DFT results

## 3C-silicon carbide, Ru_Si center, neutral
HSE06 results
remark: from a small supercell, whose images affect the defect strongly
isotropic on-site force constant of Ru: 21.3 eV/Å²